| crystal | symmetry | system | method | density of states within about 0.2 eV of the Fermi level [states/eV per atom] | energy relative to the unstrained cell [meV/atom] | uniaxial stress, positive in tension [GPa] |
|---|---|---|---|---|---|---|
| In2Pd4LuMg | R-3m | +0.75% [0001] uniaxial strain | DFT (PBEsol) | 0.372 | 0.497 | 1.169 |